Fe6CN (R-3) was studied in r2SCAN, where its plasma frequency equals 3.60 eV, its rms Fermi velocity equals 2.72 ×10⁵ m/s, its resistivity times mean free path equals 11.2 ×10⁻¹⁶ Ω m², its lowest plasma frequency equals 3.57 eV, its highest plasma frequency equals 3.65 eV and its resistivity times mean free path along best axis equals 11.2 ×10⁻¹⁶ Ω m².